Computed values

cubic Cu in Fm-3m, cleavage fracture on a (100) plane decorated with Ag_Cu substitutional defects, 3.92 Ag per nm² or 1 per 4 primitive cells of the plane, neutral cell, cut between atomic planes 1.79 Å apart; PBEsol on rescaled r2SCAN geometries (remark: not checked against measurements); relaxed work of separation (both faces together) 3.25 J/m²
cubic Rh in Fm-3m, cleavage fracture on a (111) plane decorated with Cd_Rh substitutional defects, 4.0 Cd per nm² or 1 per 4 primitive cells of the plane, neutral cell, cut between atomic planes 2.19 Å apart; DFT-r2SCAN (remark: not checked against measurements; r2SCAN probably overstates the clean faces' magnetism); relaxed work of separation (both faces together) 3.78 J/m²